First-principles data

At the r2SCAN + a wind-force scattering model level, the exchange of a solute Mg atom with a neighboring Cu vacancy in cubic Cu (No. 225) (migration path of 2.53 Å, initial-to-final site vector (0, 0.5, 0.5) in crystal coordinates) (remark: this method missed its lab check; the calculated sign isn't robust) shows an electron-wind coefficient K, the wind's effective charge times the resistivity (negative if pushed along the electron flow) (current along the jump) of -9 μΩ cm.
At the RPBE + a wind-force scattering model level, the jump of one host Al atom into a neighboring Al vacancy in AuAl (P21/m) (2.99 Å jump with fractional vector 0.16, -0.5, 0.36, from the 2e Al site whose nearest neighbor is Au at 2.61 Å to an equivalent one, cell with β = 92°) (remark: the same calculation in r2SCAN missed its lab check) shows an electron-wind coefficient K, the wind's effective charge times the resistivity (negative if pushed along the electron flow) (current along the jump) of -68 μΩ cm.